Simulation summary

| formula | space group | case | functional | remark | result |
|---|---|---|---|---|---|
| the gas-phase dissociation ZrF4(PH3) → ZrF4 + PH3 | - | - | PBE0-D3(BJ)//ωB97X-D3(BJ) | not checked against measurements | ΔE_diss(0 K) 0.38 eV |
| O-site vacancy in 1:1 In:Zn amorphous oxide (cation atomic ratio) | - | - | HSE06 (relaxed in HSE06) | a learned potential made the glass; not checked against measurements; the RPA puts such levels lower in energy; some of its traps are shallow in r2SCAN, and may ionise in a larger cell | standard deviation over samples of the +2/0 transition level, between each charge's most stable site 0.12 eV |
| beta-Si3N4 | P63/m | interstitial Pt, charge +1, spin 1/2, about Ci symmetry, nucleus: Si with 4 N at 1.71 to 1.77 Å, 2.82 Å from the atom with the most spin, mean of 2 alike | PBEsol on HSE06 geometries | - | spin-up minus spin-down electron count in the atom's Voronoi cell -0.001 electrons |
| RhAl | No. 221 | substitutional N (N_Rh) in the off-centre configuration | r²SCAN + defect scattering theory | not checked against measurements | Δρ0/c in the dilute limit 18.9 μΩ cm per at.% |
| amorphous TiO2 film surface with an areal OH density of 4.1/nm² | - | reaction O-H* + HfCl4 → O-HfCl3* + HCl at a full inhibitor layer of pyridine (bound by pyridine + H* → C5H6N*; 1.4 per nm²), 1.46 nm² slab cell, gas phase at 10 Pa | transition-state theory on HSE06-D3(BJ)//r²SCAN+rVV10 | not checked against measurements; from a constrained structure, not a true saddle; includes a rearrangement of the surface; one patch of a glass that a learned potential made; the reference layer relaxed to a lower form; with estimated vibrations | base-10 logarithm of the per-site net rate in s⁻¹ at 150 °C, assuming no competing reactions 2.9; base-10 logarithm of the per-site net rate in s⁻¹ at 250 °C, assuming no competing reactions 4.1; base-10 logarithm of the per-site net rate in s⁻¹ at 350 °C, assuming no competing reactions 4.1 |
| CH3N(ads) → CH2N(ads) + H(ads) on the Rh(111) surface | - | - | rev-vdW-DF2 | this method missed its lab check | activation barrier relative to the adsorbed reactant 0.91 eV |
| wurtzite GaN | P63mc | B on Ga's site next to a vacancy of Ga, charge -2, spin 1/2, about C1 symmetry, nucleus: Ga with 4 N at 1.93 to 1.99 Å, 4.36 Å from the atom with the most spin | DFT-HSE06 | - | e²qQ/h for ⁶⁹Ga 7.66 MHz; ηQ 0.65; spin-up minus spin-down electron count in the atom's Voronoi cell 0.011 electrons; atomic s spin population ρs (PAW sphere) 0.002 electrons; p-orbital spin population in the atom's PAW sphere 0.009 electrons; d-orbital spin population in the atom's PAW sphere 0.001 electrons |
| gas-phase electron-impact dissociative ionization Ga(PH3) + e⁻ → PH3⁺ + Ga + 2e⁻ | - | - | r²SCAN-D4//ωB97X-D3(BJ) | not checked against measurements | thermochemical threshold Eth(0 K) 10.05 eV |
| second transition state in the aqueous cleavage of the Si-H bond of SiH(SiH3)2-H (a cluster model of silicon) by two HF | - | 3 further explicit waters, etchant at 1 mol/L, its parts already together, associative path; at this point: Si-H breaks and H transfer | ωB97M-V/SMD//B3LYP-D4 | - | Wiberg bond index of the Si–H bond to the leaving group 0.42; partial charge on the central Si from IAO population analysis 0.53 e; leaving-hydrogen IAO charge -0.28 e |
| amorphous multicomponent oxide with In, Ga and Zn cations in a mole ratio of 1:3:2 | - | In atom (bonded to 6 O; 3.77 Å from the defect) at an O vacancy holding one H (charge +1; as H on metal; the missing O was bonded to 1 In and 3 Ga; nearest metals Ga at 1.6 Å, Ga at 2.3 Å, In at 2.4 Å, Ga at 2.5 Å and Ga at 3.1 Å) | DFT-r2SCAN | not checked against measurements; a learned potential made the glass; without the cell's charged background, about 0.2 eV higher per unit of positive charge; with the core hole its sign may differ | initial-state In 1s core-level binding energy shift relative to the In average in the defect-free film 0.38 eV; In 1s BE shift (initial state only, same atom, defective minus pristine) 0.20 eV |
| amorphous In-Zn oxide (In:Zn = 1:3) | - | Zn atom (bonded to 4 O; 2.38 Å from the defect) at interstitial H (charge -1; as a hydroxyl; nearest metals Zn at 2.4 Å, Zn at 2.5 Å, Zn at 2.6 Å, Zn at 2.6 Å and Zn at 2.7 Å) | DFT-r2SCAN | not checked against measurements; a learned potential made the glass; it may ionize in a larger cell; metals trap two of the electrons, and in HSE06 such forms are almost never as stable as charge +1; without the cell's charged background, about 0.2 eV higher per unit of positive charge; with the core hole its sign may differ | initial-state Zn 1s core-level binding energy shift relative to the Zn average in the defect-free film 0.12 eV; Zn 1s BE shift (initial state only, same atom, defective minus pristine) 0.07 eV |
| the reaction CH3NCH* → CH3* + HCN* on Si/Ti-terminated Ti5Si3(0001) | - | - | harmonic transition-state theory on optB88-vdW//rev-vdW-DF2 | the same calculation in rev-vdW-DF2 missed its lab check on barriers; the program warned about an electronic state; its magnetic state may differ from rev-vdW-DF2's | log₁₀(k_−1/s⁻¹), reverse step, per site with θ = 1 for each reacting adsorbate, T = 300 °C -10.6 |
| hexagonal InN | - | Ta interstitial defect, μ_Ta = -3.05 eV referenced to elemental Ta | r²SCAN with HSE06 band edges + a hydrogenic model with r²SCAN's band mass | an unsure finite-size correction; a lower state may be missing; not checked against measurements | defect formation energy of the +4 charge state for EF at the valence band edge 0.63 eV; defect formation energy of the +3 charge state for EF at the valence band edge 1.22 eV; defect formation energy of the +2 charge state for EF at the valence band edge 1.85 eV; defect formation energy of the +1 charge state for EF at the valence band edge 2.50 eV; defect formation energy of the 0 charge state for EF at the valence band edge 3.18 eV |
| bare (110) face of tungsten | - | MoCl5 adsorbed on a full inhibitor layer of 1,2,4-triazole (bound by triazole → C2H3N3*; 2.7 per nm²), 1.48 nm² supercell | r²SCAN+rVV10 | the inhibitors move aside, over an unknown barrier | minimum Cl(molecule)–W(surface) distance 2.49 Å; minimum Mo(molecule)–W(surface) distance 2.75 Å; vertical distance of the precursor's Mo above the undisturbed layer's highest heavy atom 0.2 Å; total Bader charge of the adsorbed molecule -1.65 e |
| a-InGaZnO4 obtained at a quenching rate of 3 K ps⁻¹ | - | O atom (of a hydroxyl; neighbours Zn at 1.97 Å (which has 4 O), Zn at 2.05 Å (4 O), In at 2.23 Å (6 O); H at 0.988 Å; 0.99 Å from the defect) at interstitial H (charge +1; as a hydroxyl; nearest metals In at 2.3 Å, Zn at 2.4 Å, Zn at 2.4 Å, Ga at 2.7 Å and In at 2.8 Å), smeared by 1 eV, energy axis anchored to the peak position measured for ZnO | r²SCAN with half a core hole | not checked against measurements; a learned potential made the glass; includes a lasting rearrangement of the glass | O K-edge XAS peak cross-section (1st of 3 peaks) 0.58 Mb; O K-edge XANES peak height (absolute cross section, 2nd of 3 peaks) 1.04 Mb; absolute height of the 3rd of 3 oxygen K-edge absorption peaks 1.29 Mb |
| bare (0001) face of ruthenium | - | reaction Hf(NMe2)4 → Hf(NMe2)3* + NMe2* (Hf(NMe2)4 = tetrakis(dimethylamido)hafnium) at a full inhibitor layer of benzotriazole (bound by benzotriazole → C6H5N3*; 1.9 per nm²), 1.57 nm² supercell | optB88-vdW//r²SCAN+rVV10 | not checked against measurements | reaction energy to the adsorbed products, relative to the separated reactants -1.50 eV |